Simulation summary

At the r2SCAN meta-GGA level, Au3InSn3 (space group R-3) shows a real part of the relative permittivity at 633 nm of -21 and an imaginary part of the dielectric constant at a wavelength of 633 nm of 22.
At the r2SCAN meta-GGA level, Ti2Ni2Al (space group P42/mnm) shows a real part of the relative permittivity at 633 nm of -4.0 and an imaginary part of the dielectric constant at a wavelength of 633 nm of 29.
At the r2SCAN meta-GGA level, monoclinic Sc6NS5 (space group No. 12) shows a real part of the relative permittivity at 633 nm of -3.7 and an imaginary part of the dielectric constant at a wavelength of 633 nm of 4.8.
According to r2SCAN meta-GGA, orthorhombic In4IrNiSr2 (space group No. 38) has a real part of the relative permittivity at 633 nm of -2.6 and an imaginary part of the dielectric constant at a wavelength of 633 nm of 14.
At the r2SCAN meta-GGA level, hexagonal Ga3RhTa2 (space group No. 194) shows a real part of the relative permittivity at 633 nm of 1.8 and an imaginary part of the dielectric constant at a wavelength of 633 nm of 18.
According to r2SCAN meta-GGA, Sr6In2Ga (space group Fmmm) has a real part of the relative permittivity at 633 nm of -7.9 and an imaginary part of the dielectric constant at a wavelength of 633 nm of 6.8.
According to r2SCAN meta-GGA, rhombohedral InAgPdSr (space group No. 160) has a real part of the relative permittivity at 633 nm of -7.1 and an imaginary part of the dielectric constant at a wavelength of 633 nm of 3.6.
At the r2SCAN meta-GGA level, monoclinic AuSbAs2 (space group No. 12) shows a real part of the relative permittivity at 633 nm of -11 and an imaginary part of the dielectric constant at a wavelength of 633 nm of 22.